DFT results

zinc-blende Si$_{0.5}$Ge$_{0.5}$, silver dopant on a silicon site, an ordered alloy, charge -1, spin 1, about C3v symmetry, nucleus: Si with 4 Ge at 2.40 Å, 7.84 Å from the atom with the most spin, mean of 6 alike / HSE06 (remark: the ground state is unsure; the isotropic part lacks core polarization) / ²⁹Si A-tensor principal component of least magnitude: -3.84 MHz / middle principal silicon-29 HFC value by magnitude: -3.97 MHz / largest-magnitude principal value of the ²⁹Si hyperfine tensor: -7.37 MHz
a single Co adatom on two layers of pseudomorphic Ru on Rh(111) / transition-state theory on PBEsol (remark: not checked against measurements; the added element's arrangement is assumed) / k$_{hop}$ per path along the easiest direction (T = 25 °C): 1.1e+07 s⁻¹ / k$_{hop}$ per path along the easiest direction (T = 100 °C): 1.4e+08 s⁻¹ / k$_{hop}$ per path along the easiest direction (T = 250 °C): 2.5e+09 s⁻¹ / k$_{hop}$ per path along the easiest direction (T = 400 °C): 1.3e+10 s⁻¹
SiH3N(CH3)2 adsorbed on Si-terminated PtSi(011) (axes b < a < c) precovered with 3.8 CH3 per nm², surface cell area 1.58 nm² / RPBE//rev-vdW-DF2 (remark: the same calculation in rev-vdW-DF2 missed its lab check on clean surfaces) / E$_{ads}$ (negative if bound): 0.33 eV / ΔE$_{ads}$ relative to the clean surface (positive = weaker adsorption): 0.64 eV
α-aluminum oxide (No. 167), chlorine dopant on an oxygen site paired with a carbon dopant on an aluminum site, minimum-energy configuration at every charge state / HSE06 (remark: not checked against measurements) / change in defect formation energy at -1.5% volumetric strain under hydrostatic deformation, charge state +2, Fermi level at the VBM: 353 meV / change in defect formation energy at +1.5% volumetric strain under hydrostatic deformation, charge state +2, Fermi level at the VBM: -361 meV / formation enthalpy change of the defect in charge state +2 with -2% equibiaxial strain in the (001) plane, Fermi energy at the valence-band edge: 388 meV / formation enthalpy change of the defect in charge state +2 with +2% equibiaxial strain in the (001) plane, Fermi energy at the valence-band edge: -34 meV / change in defect formation energy at -1% strain under uniaxial stress along [100] for charge state +2, most favorable orientation, Fermi level at the VBM: 6 meV / change in defect formation energy at +1% strain under uniaxial stress along [100] for charge state +2, most favorable orientation, Fermi level at the VBM: -39 meV
isolated La atom dissolved in borosilicate glass (B/Si = 4/15), charge state q = +1, arithmetic mean over cells / HSE06 on r2SCAN geometries (remark: not checked against measurements; the glass is a bond-switching model; a lower path may be missing; an electronic state is unsure) / effective migration barrier over 10 Å, measured from the lowest site: 2.52 eV
hexagonal lanthana (No. 164), nitrogen dopant on an oxygen site paired with an aluminum dopant on a lanthanum site, minimum-energy configuration at every charge state / DD-r2SCAN (remark: the supercell may bias an open shell's anisotropy; not checked against measurements) / formation energy shift per percent of tensile biaxial (001) strain, q = +4, at E$_F$ = E$_V$: -26 meV/% / lowest slope of formation energy vs. tensile strain among defect orientations, uniaxial stress along [100], charge +4, Fermi level at the valence band maximum: -32 meV/% / max ∂E$_{form}$/∂ε for [100] uniaxial stress, tension positive, maximum taken over orientations, charge state q = +4, ε$_F$ = VBM: 21 meV/%
layered hexagonal (held flat) ZnO with Li on 8.33% of the cation sites and B on 8.33% of the cation sites, stress-free, one quasi-random Zn40Li4B4O48 cell / HSE06 on r2SCAN+rVV10 geometries (remark: not checked against measurements) / ΔE$_{VBM}$ with respect to the wurtzite phase (aligned at anion sites): 0.12 eV / conduction band minimum relative to that of the wurtzite phase, anion-aligned: -0.04 eV
decomposition of chemisorbed or physisorbed SiHCl to surface-bound SiH and Cl on Co/Si-terminated CoSi$_2$(110) / optB88-vdW//rev-vdW-DF2 (remark: not checked against measurements) / energy of reaction with all species adsorbed separately: -0.25 eV